DFT results

| Compound | Space group | System | Method | Remark | Result |
|---|---|---|---|---|---|
| corundum (aluminum oxide) | - | v<sub>O</sub>-H<sub>i</sub> complex, charge 0, spin 1/2, about C1 symmetry, nucleus: Al with 5 O at 1.87 to 2.02 Å, with the most spin | DFT-HSE06 | this charge is never the stable one | e²qQ/h of ²⁷Al -5.35 MHz; nuclear quadrupole coupling asymmetry η 0.85; spin density integrated over the atom's Voronoi cell 0.272 electrons; s contribution to the site's PAW-sphere spin magnetisation 0.086 electrons; p-orbital spin population in the atom's PAW sphere 0.071 electrons; d-projected spin magnetization within the atom's PAW sphere 0.014 electrons |
| wurtzite AlN | P63mc | B on Al's site next to a vacancy of Al, charge 0, spin 3/2, about C1 symmetry, nucleus: Al with 4 N at 1.87 to 1.93 Å, 1.93 Å from the atom with the most spin | DD-PBE0 on HSE06 geometries | - | e²qQ/h of ²⁷Al 4.56 MHz; spin density integrated over the atom's Voronoi cell -0.002 electrons |